Computed values

Q: What does rev-vdW-DF2 give for half-Heusler ScPtSb?
A: The compression modulus is 118 GPa.

Q: What does PET-OMat-S (machine-learned potential) give for Ba$_{2}$FeNiO$_{6}$ (space group P4/mmm, no. 123)?
A: The compression modulus is 103 GPa.

When ZrO2 (cubic, Fm-3m) is measured, the bulk modulus is 239 GPa (film, nanostructure, nanocrystalline, 5-10 nm grains, stabilizer-free, derived from indentation, nanoindentation).
Task: estimate the PBE result for cubic zirconia (space group Fm-3m, no. 225).
Answer: compression modulus 237 GPa

Q: What does PBE give for InAlAsSb (space group P3m1, no. 156)?
A: The compression modulus is 48 GPa.